{"compound": "Ni4Ti2ZrSb4", "space_group": "I-42m", "method": "r2SCAN", "Bader volume averaged over Zr sites [Å³]": 14.1, "Bader volume averaged over Ti sites [Å³]": 10.9, "Bader volume averaged over Ni sites [Å³]": 16.1, "Bader volume averaged over Sb sites [Å³]": 26.9}
{"compound": "C12H12AgK5N2O22S4", "space_group": "P-1", "method": "r2SCAN+rVV10", "Bader volume averaged over K sites [Å³]": 18.6, "Bader volume averaged over Ag sites [Å³]": 19.8, "Bader volume averaged over C sites [Å³]": 9.6, "Bader volume averaged over O sites [Å³]": 16.5, "Bader volume averaged over N sites [Å³]": 7.4, "Bader volume averaged over H sites [Å³]": 3.1}
{"compound": "dilithium peroxide (Li2O2)", "space_group": "Immm", "method": "r2SCAN", "Bader volume averaged over Li sites [Å³]": 2.9, "Bader volume averaged over O sites [Å³]": 14.0}
{"compound": "Al2BaSe4", "space_group": "P4/nbm", "method": "r2SCAN+rVV10", "Bader volume averaged over Ba sites [Å³]": 27.9, "Bader volume averaged over Al sites [Å³]": 6.0, "Bader volume averaged over Se sites [Å³]": 38.9}